Simulation summary

SevenNet-l3i5 (machine-learned potential) gives CsCaCO3F (P-6m2) an incompressibility of 50 GPa.
DFT (PBEsol) predicts that Ga7P2As2Sb3 (R3m, no. 160) has an incompressibility of 62 GPa.
DFT (PBEsol) predicts that K2Ta2SeS3 (P3m1, no. 156) has an incompressibility of 77 GPa.
PET-OMAD-S (machine-learned potential) gives Y2InSi (Amm2, no. 38) an incompressibility of 71 GPa.
rVV10 predicts that ZrSnS2Se2 (Pm) has an incompressibility of 29 GPa.
DFT (PBEsol) predicts that Hg5S4Se (I4/mmm) has an incompressibility of 79 GPa.
DFT (PBEsol) predicts that Cu5Ag3 (Amm2, no. 38) has an incompressibility of 142 GPa.
DFT (PBEsol) predicts that GaIn2Sb3 (P3m1, no. 156) has an incompressibility of 45 GPa.
HSE06 hybrid DFT gives Ca2CoPtN (P4/mmm, no. 123) an incompressibility of 93 GPa.
GFN1-xTB (tight binding) gives Al4NP3 (Amm2, no. 38) an incompressibility of 72 GPa.
DFT (PBEsol) predicts that PbSiS4 (I-4, no. 82) has an incompressibility of 15 GPa.
SevenNet-l3i5 (machine-learned potential) predicts that MgZn3TeS2Se (Amm2) has an incompressibility of 53 GPa.
PET-OMAD-S (machine-learned potential) gives InAl5As3P3 (P3m1, no. 156) an incompressibility of 72 GPa.
MACE-MPA-0 (machine-learned potential) predicts that TiZrGe2As2 (P4mm) has an incompressibility of 120 GPa.
PET-OMat-S (machine-learned potential) predicts that Hf2WPd (P4/mmm, no. 123) has an incompressibility of 155 GPa.
DFT (PBEsol) gives K2NaInBr4 (P2/m, no. 10) an incompressibility of 18 GPa.
PET-OMat-S (machine-learned potential) predicts that HfZr2MoN4 (P3m1, no. 156) has an incompressibility of 248 GPa.
DFT-LDA predicts that InSbO3 (R3m, no. 160) has an incompressibility of 88 GPa.
PET-MAD-S 1.6 (machine-learned potential) predicts that MgPbSn2Te4 (P2/m, no. 10) has an incompressibility of 41 GPa.
MACE-MPA-0 (machine-learned potential) predicts that Fe4As3PTe4 (P1, no. 1) has an incompressibility of 70 GPa.
PET-OMAD-S+D3(BJ) (machine-learned potential) gives ZnAl2SnN4 (I-4, no. 82) an incompressibility of 176 GPa.
When CdTe (zincblende, F-43m) is measured, the bulk modulus is 42 GPa. PET-OMAD-S (machine-learned potential) gives CdTe (Cmc21, no. 36) an incompressibility of 40 GPa.
DFT (PBEsol) predicts that CrAl3Ga (R-3m) has an incompressibility of 95 GPa.
SevenNet-0 (machine-learned potential) gives CdPb3Ga4O10 (P1) an incompressibility of 30 GPa.
HSE06 hybrid DFT predicts that AuGeBi (P3m1, no. 156) has an incompressibility of 40 GPa.
PET-OMat-S+D3(BJ) (machine-learned potential) predicts that Al3PAs2 (I-4m2, no. 119) has an incompressibility of 78 GPa.
HSE06 hybrid DFT predicts that Ge7Sb (R3m, no. 160) (remark: doubtful: the cell is unstable against strain in DFT) has an incompressibility of 77 GPa.
PET-OMat-S (machine-learned potential) gives Ir2NiAu2 (R-3m, no. 166) an incompressibility of 207 GPa.
MEAM (force field) predicts that CrCo2Ni2 (C2/m, no. 12) has an incompressibility of 199 GPa.
r2SCAN meta-GGA gives LaY3Fe4C4 (I4mm, no. 107) an incompressibility of 96 GPa.
SevenNet-l3i5 (machine-learned potential) predicts that WSi3O8 (Immm) has an incompressibility of 241 GPa.
SevenNet-0 (machine-learned potential) predicts that Ti3Zn2Si (P4/mmm, no. 123) has an incompressibility of 102 GPa.